Computed values

| crystal | case | functional | remark | result |
|---|---|---|---|---|
| bare silicon (001) surface with a 2×1 reconstruction | band of the bend of SiH bonded to two Cl and Ge (the lower in wavenumber of 2 such; one mode per cell) at the reacting site after the step SiH2Cl2(g) → SiHCl2* + H* (at the two atoms of one dimer (bare Si and bare Ge)), 2.4 nm² supercell | DFT-PBEsol | not checked against measurements; the product may have lower forms; rough, from few k-points | sum of the two in-plane components of the infrared intensity per cell 99 km/mol |
| amorphous SiO2 surface carrying 4.1 × 10¹⁴ OH/cm² | band of the bend of OH bonded to Si (the highest in wavenumber of 4 such; one mode per cell) at the reacting site before the step O-H* + SiMe2(NMe2)2 → O-SiMe(NMe2)2* + CH4, 1.5 nm² supercell | DFT-PBEsol | not checked against measurements; one small patch, and a learned potential made the glass | out-of-plane IR intensity per cell 21 km/mol |